DFT results

Formula	Symmetry	System	Method	Remark	Average outward relaxation of the first-neighbor shell around the defect [angstrom]	Largest atomic shift in the host crystal [angstrom]
HfNb2O8Ti	C2, monoclinic	neutral V_O (next to 2 Nb and 1 Ti), supercell of 36 atoms	r²SCAN	-	-0.392	0.632
AlMg3Sr4	P4/mmm, tetragonal	neutral V_Mg (14-fold site), supercell of 32 atoms	r²SCAN	-	0.003	0.181
CaS8SrY4	R3m, rhombohedral	neutral Sr_Y (6-fold site), supercell of 28 atoms	r²SCAN	-	0.157	0.185
MgO7Zn6	R3m, rhombohedral	neutral Mg_Zn (site 5 of 6), supercell of 42 atoms	r²SCAN	-	-0.010	0.010
CoCu2Sc3	Cmmm, orthorhombic	neutral V_Sc (8-fold site), supercell of 24 atoms	r²SCAN	-	0.441	0.535
Ga4Ir2Sc	R-3m, rhombohedral	neutral V_Ga (11-fold site), supercell of 49 atoms	r²SCAN	-	-0.087	0.253
Co8TaTi3	R3m, rhombohedral	neutral V_Co (site 4 of 4), supercell of 36 atoms	r²SCAN	doubtful	-0.087	0.108
Ti3Ta2NbRu6	I4mm	neutral Ti vacancy (site 3 of 3), 24-atom cell	r²SCAN	-	-0.008	0.076